First-principles data

| Formula | Space group | Case | Functional | Remark | Result |
|---|---|---|---|---|---|
| wurtzite GaN | P63mc, hexagonal | calcium–boron defect pair (Ca_Ga–B_Ga), charge 0, Cs symmetry, local vibrational mode: the highest of 9, mainly a stretch of N-B | DFT (r2SCAN) | - | KE(defect B)/KE(mode) 0.61; fraction of the mode's kinetic energy on one N atom 1.44 Å from the defect B atom 0.36; polar angle θ of the displacement relative to c (defect B) 9 degrees |
| cubic InP | F-43m, cubic | silicon–beryllium defect pair (Si_In–Be_In), charge 0, Cs symmetry, local vibrational mode: the 8th highest of 12 found about its light atoms, in a phonon gap | DFT (r2SCAN) | further local modes may be missing; the cell may be too small | mode KE fraction on one P at 2.24 Å from defect Be (lower of 2 values) 0.03; greater of the fractional contributions to the mode kinetic energy from the 2 P neighbours 2.32 Å away from the Si of the defect 0.02; mode KE fraction on one P at 2.32 Å from defect Si (lower of 2 values) 0.02 |